Computed values

Ta5W5Mo2 [P4/mmm, no. 123] by DFT-r2SCAN => bulk modulus B 264 GPa
Dy4As3S [I4/mmm] by DFT-r2SCAN => modulus of rigidity (G) 62 GPa, Young's modulus of elasticity 151 GPa
Y30Sn6Te30S [P1, no. 1], no spin by r2SCAN+rVV10 => formation energy per atom -1.54 eV/atom
CrOF [Pmmn, no. 59] by r2SCAN+rVV10 => calculated density 4.51 g/cm3, energy above the convex hull of competing phases 50 meV per atom, cohesive energy of the solid 5.22 eV/atom
half-Heusler HfCoBi by r2SCAN+rVV10 => net spin moment 0.00 Bohr magnetons per atom
Bi4Sb2Te3 [P-3m1, no. 164] by rev-vdW-DF2 => net spin moment 0.00 Bohr magnetons per atom
TaGa(010) surface [Cmcm, no. 63] by DFT-r2SCAN (remark: on (010), C next to Ga, O to Ga and Ta) => E_FS(CO2 dissociation, adjacent fragments, r²SCAN) -0.57 eV
In3GaO6 [R-3] by DFT-HSE06 => calculated E_g (direct) 3.08 eV, calculated E_g (with SOC) 3.00 eV
Cu(CO)(HSO4) [P2_1/c, no. 14] by DFT-HSE06 => calculated E_gap 5.07 eV
Hf5Pt [P4/mmm], (001) surface by BEEF-vdW, on RPBE's structures => O adsorption energy (BEEF-vdW) -3.26 eV
Sc8TcSi7O28 [Cm, no. 8] by r2SCAN0 (remark: the magnetic order is undecided) => maximum local magnetic moment 0.51 μB, volume magnetization μ_0M 0.02 T
KCuTe(10-10) surface [P6_3/mmc, no. 194] by DFT-r2SCAN => surface energy per unit area 0.39 J m-2
Ti4SnO10 [P-1, no. 2], gap: HSE06, wavelength: 589, thickness: 500 by r2SCAN+rVV10 with independent particles and HSE06's gap, at long wavelengths => index of refraction n(λ → ∞) at the independent-particle level 2.33, long-wavelength birefringence in the independent-particle approximation 0.183
trinickel silicide (Ni3Si) [I4/mmm, no. 139] by DFT-r2SCAN => net spin moment 0.00 Bohr magnetons per atom
CaLaMgSbO6 [Pc, no. 7] by DFT-HSE06 => calculated E_g (direct) 5.88 eV, calculated density 5.69 g/cm3, energy above the convex hull of competing phases -2 meV per atom
InGa7As8 [F-43m, no. 216], interstitial Na by the study of a defect (r2SCAN, against HSE06's band edges) => defect formation energy E_f (E_F at midgap, most favorable chemical potentials) 1.03 eV, ΔE_f of the interstitial (E_F at mid-gap, μ of the pure element) 0.33 eV
Nb2PdTe6 [P-31m, no. 162] by r2SCAN+rVV10 (remark: the magnetic order is undecided) => maximum local magnetic moment 0.49 μB, volume magnetization μ_0M 0.06 T, absolute value of the spin polarization at E_F 32 %, ferromagnetic stabilization energy relative to the lowest competing magnetic order 1 meV per magnetic atom
AgInS2 [Pna21], Fe on In's site by r2SCAN, against HSE06's band edges => E_A − E_V 1.51 eV, min(E_T − E_V, E_C − E_T) for the deepest defect level 0.09 eV
MnFe3Al4(104) surface [P4/mmm, no. 123] by RPBE => energy of carbon adsorption with the revised Perdew–Burke–Ernzerhof (RPBE) functional 2.29 eV
BiPt2Te3 [P-3m1, no. 164] by r2SCAN+rVV10 => volume per atom 25.4 Å^3/atom
IrHgIn3 [Pm-3m, no. 221] by DFT-r2SCAN => calculated density 8.87 g/cm3, energy above the convex hull of competing phases -1 meV per atom, cohesive energy of the solid 3.17 eV/atom, electronic density of states at the Fermi level N(E_F) 0.24 per eV per atom
MoNi2Rh [Pmm2, no. 25], interstitial He by DFT-r2SCAN => E_b of one added He atom -4.13 eV, effective volume of one added helium atom 6.3 Å^3, difference in total cell magnetic moment (with minus without one interstitial He atom) 0.00 μB
AlSiTe [R-3m], interstitial Mg by r2SCAN+rVV10, against HSE06's band edges => donor ionization energy 0.18 eV, min(E_T − E_V, E_C − E_T) for the deepest defect level 0.69 eV
Sr2Pt2Cu [Immm, no. 71] by r2SCAN, for its lowest face => surface formation energy per unit area 0.71 J m-2, work function 2.14 eV